{"formula": "VPd3Cu2", "sg": "P4/mmm", "case": "(110) surface, 11.6 Å film", "xc": "r2SCAN+SOC", "surface energy σ [J/m²]": 1.87}
{"formula": "dicalcium stannate", "sg": "Pbam", "case": "substitutional Te on the Ca site (Te_Ca), 1/8 substitution", "experiment": "undoped Ca2SnO4 (Pbam): band gap = 5.05 eV", "xc": "r2SCAN+rVV10", "calculated largest gap near EF [eV]": 1.894, "calculated energy gap between occupied and unoccupied states [eV]": 1.894}
{"formula": "orthorhombic indium(II) sulfide", "experiment": "band gap = 2.07 eV (orthorhombic, 4.2 K)", "xc": "HSE06 hybrid DFT", "remark": "doubtful: it relaxed to a cell whose proportions differ from the given one's by over 8%", "calculated largest gap near EF [eV]": 2.563, "calculated energy gap between occupied and unoccupied states [eV]": 2.563}
{"formula": "Ti5Ta2Pd", "sg": "Fmm2", "case": "neutral Ta vacancy, 32-atom cell, from the pure elements", "xc": "DFT (PBEsol)", "formation energy E_f [eV]": 1.49}
{"formula": "KInO₂", "sg": "P6₃/mmc", "xc": "r2SCAN+D4", "electron band mass [m_0]": 0.33}
{"formula": "Ca2Ir3NiGe4", "sg": "C222", "case": "In substituting for Ge (site 1 of 3), 1 in 12", "xc": "DFT-LDA", "remark": "doubtful: it includes the strain energy of another functional's geometry", "substitution energy E_sub [eV]": 0.75}
{"formula": "(100) lanthanum yttrium sulfide surface", "sg": "P2₁/m", "case": "film thickness 15.6 Å", "xc": "HSE06 hybrid DFT", "calculated smallest valence-to-conduction band gap at the same k-point [eV]": 1.968}
{"formula": "(0001) Mg₃YSc₃ surface", "sg": "P6₃/m", "case": "film thickness 7.8 Å", "xc": "HSE06 hybrid DFT", "E_vac − EF [eV]": 3.69}
{"formula": "ZrPt7Ge2", "sg": "I4/mmm", "xc": "DFT (PBEsol)", "atomic volume [Å^3/atom]": 16.2}
{"formula": "La₃In₂Ge", "case": "(10-10) film, thickness: approx. 9 Å, indexing: ordered cell", "xc": "MS-PBEl", "calculated electronic band gap [eV]": 0.00}
{"formula": "HfTa₂MoC₃", "sg": "R3m", "case": "substitutional Pb on the Ta site (Pb_Ta) (site 1 of 2), 1/8 substitution", "xc": "r2SCAN+SOC", "remark": "doubtful: it includes the strain energy of another functional's geometry", "substitution energy E_sub [eV]": 3.64}
{"formula": "Cs2SnBr4I2", "sg": "I4/mmm", "case": "neutral I-on-Br antisite, 36-atom cell, from the pure elements", "xc": "HSE06 hybrid DFT", "remark": "doubtful: it includes the strain energy of another functional's geometry", "formation energy E_f [eV]": 0.53}
{"formula": "MnPtCu₂", "sg": "I4/mmm", "case": "substitutional Ga on the Cu site (Ga_Cu), dopant: Ga, 25%", "xc": "r2SCAN+rVV10", "density of states within about 0.4 eV of the Fermi energy [states/eV per atom]": 0.282, "spin polarisation near the Fermi level [%]": -7.99, "total magnetic moment per cell [μ_B]": 8.397, "largest atomic spin magnetic moment [μ_B]": 4.010}
{"formula": "Zr₃Ni₂Si₄", "sg": "C2/m", "case": "neutral Si vacancy (V_Si) (3-fold site), 27 atoms/cell", "xc": "HSE06 hybrid DFT", "density of states within about 0.4 eV of the Fermi energy [states/eV per atom]": 0.361}
{"formula": "Pb4Cd3Te2SSe4", "sg": "Cm", "xc": "MS-B86bl", "remark": "doubtful: it includes the strain energy of another functional's geometry", "E_f [eV per atom]": -0.38}
{"formula": "MoPt2-type WPt₂", "case": "substitutional Mg on the W site (Mg_W), 1/9 substitution", "xc": "PET-MAD-S 1.6 (machine-learned potential)", "substitution energy E_sub [eV]": -0.72}
{"formula": "Sc₆O₅", "sg": "C2/m", "xc": "BLYP", "density of states within about 0.4 eV of the Fermi energy [states/eV per atom]": 0.503}
{"formula": "YSc₄InN₆", "sg": "P3m1", "case": "neutral In on the Sc site (In_Sc) (site 4 of 4), vs. pure elements, 36 atoms/cell", "xc": "PET-MAD-S 1.6+D3(BJ) (machine-learned potential)", "formation energy E_f [eV]": 4.58}
{"formula": "(010) ordered Mg₀.₂Cd₀.₈Se surface", "sg": "Cm", "case": "film thickness 6.4 Å", "xc": "HSE06 hybrid DFT", "surface energy σ [J/m²]": 0.37}
{"formula": "Zr₂Ni₄InGa", "sg": "P3̄m1", "xc": "vdW-DF2", "calculated electronic band gap [eV]": 0.00}
{"formula": "MgPbSe₂", "sg": "C2/m", "case": "substitutional Br on the Se site (Br_Se) (next to 3 Mg and 3 Pb), 1/16 substitution", "xc": "AM05", "calculated largest gap near EF [eV]": 0.804, "calculated energy gap between occupied and unoccupied states [eV]": 0.000}
{"formula": "YSi2", "case": "(10-11) film, about 8 Å thick, with Ge for the outermost Si", "xc": "HISS", "remark": "doubtful", "density of states within about 0.2 eV of the Fermi energy [states/eV per atom]": 0.266}
{"formula": "In₄Ga₂TeSe₅", "sg": "P3m1", "case": "substitutional Si on the Ga site (Si_Ga) (next to 1 In and 3 Se), 1/6 substitution", "xc": "HSE06+D3(BJ)", "remark": "doubtful", "total magnetic moment per cell [μ_B]": 0.500, "largest atomic spin magnetic moment [μ_B]": 0.058}
{"formula": "L12 PtAu₃", "xc": "DFT (PBEsol)", "density of states within about 0.4 eV of the Fermi energy [states/eV per atom]": 0.499, "Hill shear modulus [GPa]": 25.64, "VRH-averaged elastic modulus E [GPa]": 73.77, "alloy formation energy referenced to the Fm3̄m phases of platinum and gold [meV atom⁻¹]": 36.86, "VRH Poisson's ratio": 0.439, "aggregate compressional wave velocity VP [km s⁻¹]": 3.438}